Simulation summary

formula; space group; system; method; remark; surface energy [J/m2]
TiNiSi-type MnCoGe(010) surface; -; d_slab = 7.4 Å; DFT-PBEsol; -; 2.2
Sc₂In₂GaN₅(110) surface; C2/m, #12; d_slab = 12.1 Å; DFT-HSE06; doubtful: it includes the strain energy of another functional's geometry; 2.1
TaNb₃O₈(001) surface; Immm, #71; d_slab = 3.5 Å; optPBE-vdW; doubtful: it includes the strain energy of another functional's geometry; 1.4
CaAuIn2; Cmcm; (110) surface, 8.4 Å film; vdW-DF-cx; doubtful: it includes the strain energy of another functional's geometry; 1.1
LaY₅Sb₆(010) surface; C2/m, #12; d_slab = 19.6 Å; r2SCAN+rVV10; doubtful: it includes the strain energy of another functional's geometry; 1.3
CaFePN; P4/nmm; (100) surface, 5.4 Å film; DFT-r2SCAN; -; 1.7
Fe₃Ir₈(100) surface; C2/m, #12; d_slab = 8.1 Å; DFT-r2SCAN; doubtful: it includes the strain energy of another functional's geometry; 3.1
Na2ThF6; P-31m; (11-20) surface, 8.4 Å film; r2SCAN+D3(BJ)-ATM+SOC; -; 0.6